Calculated properties

We ran DFT (r2SCAN) on GeMo4Si (I422, no. 97) and found that its D_calc is 9.030 g/cc, its mean distance to the closest neighbouring atom is 2.555 angstrom, its average distance between Si and its 10 nearest neighbours is 2.567 angstrom and its average distance between Ge and its 10 nearest neighbours is 2.567 angstrom.
We ran DFT-PBEsol on CdK4P2 (R-3m, no. 166) and found that its compression modulus is 18 GPa.
We ran MACE-MPA-0 (machine-learned potential) on Ba6Se3TeS2 (C2/m) and found that its average volume per atom is 37.1 Å³/atom.
We ran DFT (r2SCAN) on In3Bi2 (P-3m1) and found that its average volume per atom is 32.9 Å³/atom.
When Cl6CsNaSr2 (R3, no. 146) is calculated with hybrid DFT (HSE06), the calculated band gap Eg is 6.43 eV.
We ran DFT (r2SCAN) on Sc2ZrTiCu8 (I4/mmm) and found that its average volume per atom is 14.5 Å³/atom.
When Li6OTe2 (P-3m1) is calculated with mBJ, the conduction-band effective mass is 0.89 m_e.
We ran PET-MAD-S 1.6 (machine-learned potential) on Pb3CaTe4 (Cmmm) and found that its GH is 21.31 GPa, its modulus of elasticity (Hill average) is 54.12 GPa, its Hill-averaged Poisson ratio is 0.270, its longitudinal wave velocity of the polycrystalline aggregate is 3.094 km/s, its shear sound speed (polycrystalline) is 1.738 km/s and its Debye temperature derived from elastic moduli is 176.9 K.